We ran r2SCAN+rVV10 on N on Te's site beside N on Te's site in the same plane in free-standing monolayer 2H-MoTe2 (remark: not checked against measurements) and found that its neutral-state formation energy with gaseous N2 and solid tellurium as the reference phases is 1.44 eV. When the H_{i} defect in ordered In0.5Al0.5P in P-4m2 is calculated with DD-RSH-CAM (remark: a lower state may be missing; this method missed its lab check), the maximum stable charge state, q_max is 1 e and the lowest stable charge state is -1 e. We ran binary-encounter-Bethe (BEB) theory on Hartree-Fock orbitals with an ωB97M-V threshold on gaseous SiMe(NH2)2 (name: diamido(methyl)silicon) (remark: this method missed its lab check) and found that its maximum total electron ionization cross section σ_max is 11.5 Å². When the ScI3 adsorbate on the Al3Sc(111) slab with mixed Al–Sc termination and a pre-existing adlayer of 8.6 CH3 units per nm² (1.16 nm² cell) is calculated with optB88-vdW//rev-vdW-DF2 (remark: the same calculation in rev-vdW-DF2 missed its lab check on clean surfaces), the adsorption energy E_ads (negative = bound) is -1.71 eV. When gaseous CoCp(chd)⁻ (doublet, anion of: (1,3-cyclohexadiene)(cyclopentadienyl)cobalt) is calculated with PBE0-D3(BJ)//ωB97X-D3(BJ), the ΔE_elec (quartet − doublet) is 0.21 eV. We ran r2SCAN molecular dynamics on one impact of a neutral 5 eV F atom on (2×1)-reconstructed silicon (100) surface with one bromine atom bonded to each dimer atom (incident along the normal, aimed at a point 0.1 Å from the highest Si atom, on a line that passes 0.77 Å from Br 2.1 Å above the top and 0.10 Å from Si at the top, slab at 0 K, depths below the host's highest atom, negative above it) (remark: one trajectory, not a mean) and found that its instantaneous slab kinetic energy (t = 160.3 fs) is 0.87 eV and its instantaneous slab kinetic energy (t = 538.3 fs) is 1.57 eV. When gaseous Zn(allyl)Cl (name: (allyl)chlorozinc) is calculated with binary-encounter-Bethe (BEB) theory on G0W0 levels//ωB97X-D3(BJ) (remark: this method missed its lab check), the maximum total electron ionization cross section σ_max is 14.2 Å². When gaseous Os(C8H10O)(acac)2 (C8H10O has SMILES C1=CC2CC=CC(C1)O2) (from the crystal with space group P-1, 2 formula units per primitive cell, hypothetical packing copied from the Ru analogue) is calculated with rev-vdW-DF2, the μ is 4.27 D, the smallest harmonic vibrational wavenumber ν̃_min is 23 cm^-1, the average osmium–oxygen bond length is 2.087 Å and the average osmium–carbon bond length is 2.168 Å. When PH2* → PH* + H* on θ-CuAl2(101) (Al/Cu-terminated) is calculated with RPBE//rev-vdW-DF2 (remark: not checked against measurements), the energy of reaction with all species adsorbed separately is -0.15 eV. We ran HSE06 hybrid DFT on Ga-on-Si substitutional defect near the amorphous SiO2/amorphous InGaZnO4 heterointerface (5.7 Å into the amorphous SiO2 from interface 1, at a site bonded to 4 O) (remark: one site in one model; shallow levels aren't counted) and found that its equilibrium charge state for E_F = E_VBM of a-InGaZnO4 is 1 e and its q at E_F = E_CBM of amorphous InGaZnO4 is -1 e. We ran ωB97M-V/SMD//B3LYP-D4 on acidic hydrolytic scission of Ge-H in the SiGe cluster model GeH2(SiH3)-H by H3O⁺ in water (3 further explicit waters, etchant at 1 mol/L, direct path with no adduct) (remark: this method missed its lab check; the change with temperature is unreliable; ωB97M-V's barriers for Ge and SiGe are far above those from measured etch rates) and found that its Gibbs free energy barrier at 80 °C (largest rise from the reactants or any preceding minimum) is 157.3 kJ/mol, its log10 of the Eyring rate constant per bond (s⁻¹) at 80 °C and 1 M etchant is -10.4, its Gibbs free energy barrier at 160 °C (largest rise from the reactants or any preceding minimum) is 170.8 kJ/mol and its log10 of the Eyring rate constant per bond (s⁻¹) at 160 °C and 1 M etchant is -7.6. When bilayer MoSSe with the S–S interface (Se–Mo–S/S–Mo–Se) and AbA BcB stacking (under a vertical pressure of 1 GPa, sites lettered from the bottom, anions in capitals) is calculated with rev-vdW-DF2 with spin-orbit coupling (remark: not checked against measurements), the K-point splitting of the top two valence bands is 96 meV and the change in average atomic-site electrostatic potential from the bottom layer to the top layer is -89.7 mV. When the band of the bend of OH bonded to Si (3 modes per cell) at the reacting site after the step O-H* + Hf(NMe2)4 → O-Hf(NMe2)3* + HNMe2 on β-Si3N4(0001) with 6.0 OH and 6.0 NH per nm² (1.5 nm² cell) is calculated with DFT (PBEsol) (remark: not checked against measurements; the product may have lower forms; rough, from few k-points), the absolute IR intensity A per cell (E ∥ surface, both directions summed) is 240 km/mol. When the Ni_{B} defect in boron nitride (BN) in F-43m (charge -1, spin 1, about Cs symmetry, nucleus: B with 4 N at 1.51 to 1.59 Å, 2.59 Å from the atom with the most spin, mean of 2 alike) is calculated with r2SCAN on HSE06 geometries (remark: in a test radical the isotropic part was over 25% off the all-electron value), the isotropic component of the boron-11 hyperfine interaction is -2.41 MHz and the A_dip(¹¹B) (A∥ = A_iso + 2A_dip) is 1.11 MHz. When a Ga atom (bonded to 5 O; 3.32 Å from the defect) at interstitial H (charge -1; as a hydroxyl; nearest metals Ga at 2.4 Å, Zn at 2.5 Å, Ga at 2.8 Å, In at 2.8 Å and Zn at 3.0 Å) in amorphous In-Ga-Zn oxide (In:Ga:Zn = 1:4:1) is calculated with r2SCAN meta-GGA (remark: such values missed their lab check; a learned potential made the glass; metals trap two of the electrons, and in HSE06 such forms are almost never as stable as charge +1), the ⁷¹Ga quadrupolar coupling constant C_Q is -12.1 MHz and the quadrupolar asymmetry parameter η_Q is 0.70. We ran r2SCAN meta-GGA on C in place of O close to the boundary between an amorphous Al2O3 film and the underlying bixbyite-structure In2O3(001) (2.5 Å into the bixbyite In2O3 from interface 1) (remark: one site in one model; the defect moves or rebonds away from this site; includes a wider rearrangement of the stack; an unsure charge correction; the same calculation in HSE06 missed its lab check) and found that its position of the +6/+2 defect level above the bixbyite In2O3 valence band maximum is 1.43 eV.